With r2SCAN+rVV10, we obtain for amorphous Si85Y9Al6 oxynitride with 37% N (remark: a learned potential made the glass; this method failed its lab check; its conductivities tend to be low) a κAF(600 K) of 1.25 W/m-K. With r2SCAN+rVV10, we obtain for a-Si₀.₇₄H₀.₂₆ (2.272 g/cm3) (remark: a learned potential made the glass; this method failed its lab check; its conductivities tend to be low) a κAF(100 K) of 0.362 W/m-K, a κAF(150 K) of 0.465 W/m-K, a κAF(200 K) of 0.528 W/m-K, a κAF(250 K) of 0.568 W/m-K, a κAF(400 K) of 0.625 W/m-K and a κAF(500 K) of 0.641 W/m-K.